Simulation summary

Calculations on the reaction [C2H3O2]* + Ru(EtCp)2 → EtCp* + [C2H3O2]Ru(EtCp) (Ru(EtCp)2 = bis(ethylcyclopentadienyl)ruthenium) at a full inhibitor layer of acetic acid (bound by AcOH + OH* → C2H3O2* + H2O; 3.4 per nm²), less one molecule per cell, on amorphous SiO2 with 4.1 OH per nm² (1.45 nm² cell, gas at 10 Pa) with transition-state theory on ωB97M-V//r2SCAN+rVV10 (remark: not checked against measurements; from a constrained structure, not a true saddle; one patch of a glass that a learned potential made; the slab has a lower form; with estimated vibrations) yield a log₁₀ of the net reaction rate per surface site (s⁻¹) at 150 °C, side reactions ignored of -32.5, a log₁₀ of the net reaction rate per surface site (s⁻¹) at 250 °C, side reactions ignored of -26.9 and a log₁₀ of the net reaction rate per surface site (s⁻¹) at 350 °C, side reactions ignored of -23.1.
Calculations on an In atom (bonded to 6 O; 2.87 Å from the defect) at interstitial H (charge +1; as a hydroxyl; nearest metals Ga at 2.5 Å, Zn at 2.7 Å, In at 2.9 Å, Ga at 3.0 Å and In at 3.0 Å) in low-density a-InGaZnO4 (ρ = 5.24 g/cm³) with DFT (r2SCAN) (remark: not checked against measurements; a learned potential made the glass; without the cell's charged background, about 0.2 eV higher per unit of positive charge; with the core hole its sign may differ) yield an In 1s binding energy shift in the initial-state approximation, relative to the In mean in the pristine film of 0.89 eV and a defect-induced initial-state shift in the In 1s binding energy of the same atom of 0.38 eV.